a Si dangling bond (backed by two C and one N) near the interface of nitrided SiO2 on 4H-SiC(11-20), 0.6 Å into the 4H-SiC from interface 1, total charge 0, reaction: Si• + H2O → Si-OH + H by LC-ωPBE (remark: one path at one site in one model; an end point may not be fully relaxed; not checked against measurements) → IS energy referenced to the separated reactants, neutral dangling bond and gas-phase H2O 0.26 eV, energy of the final state with respect to the neutral dangling bond plus free H2O 0.23 eV
a Si dangling bond (backed by three O) near the interface of SiO2 on Si0.75Ge0.25(110) strained to Si, 4.3 Å into the amorphous SiO2 from interface 2, total charge 0, reaction: Si• + H2O → Si-OH + H by r²SCAN (remark: one path at one site in one model; an end point may not be fully relaxed; not checked against measurements) → IS energy referenced to the separated reactants, neutral dangling bond and gas-phase H2O -0.13 eV, transition-state energy relative to the isolated neutral dangling bond and gas-phase H2O 0.02 eV, energy of the final state with respect to the neutral dangling bond plus free H2O -0.75 eV